First-principles data

[MACE-MPA-0 (machine-learned potential)] PdNbSe (P213): softest optical mode frequency at q = 0 (negative if unstable) = 51.45 cm⁻¹
[PET-MAD-S 1.6 (machine-learned potential)] Ca₂OS (#122): softest optical mode frequency at q = 0 (negative if unstable) = 106.1 cm⁻¹
[SevenNet-l3i5 (machine-learned potential)] VZnCd2Pb3 (C2/m) (remark: not the ground state): softest optical mode frequency at q = 0 (negative if unstable) = -30.39 cm⁻¹
[DFT-LDA] LaCoPb (#129): softest optical mode frequency at q = 0 (negative if unstable) = 31.53 cm⁻¹
[MACE-MPA-0 (machine-learned potential)] Pb2SnNbO6 (P4/mmm): softest optical mode frequency at q = 0 (negative if unstable) = -83.27 cm⁻¹
[PET-OMAD-S (machine-learned potential)] Cd₂SnHg₃Te₆ (#8): softest optical mode frequency at q = 0 (negative if unstable) = 28.83 cm⁻¹
[DFT (PBEsol)] KLu₂NbO₆ (#14): softest optical mode frequency at q = 0 (negative if unstable) = -51.90 cm⁻¹, average electronic part of the relative permittivity = 4.470, orientationally averaged refractive index in the long-wavelength limit = 2.114
[SevenNet-l3i5 (machine-learned potential)] RuTi₂O₆ (#149): softest optical mode frequency at q = 0 (negative if unstable) = -25.09 cm⁻¹
[PET-MAD-S 1.6 (machine-learned potential)] Hg₂ZnSb₂ (#156): softest optical mode frequency at q = 0 (negative if unstable) = -27.01 cm⁻¹
[DFT (PBEsol)] HgBeS₂ (#160): softest optical mode frequency at q = 0 (negative if unstable) = 57.00 cm⁻¹
[DFT-LDA] ordered Ti₀.₈Zr₀.₂Fe (#123): softest optical mode frequency at q = 0 (negative if unstable) = 63.89 cm⁻¹
[r2SCAN meta-GGA] AuCu3-type YPd₃: softest optical mode frequency at q = 0 (negative if unstable) = 121.8 cm⁻¹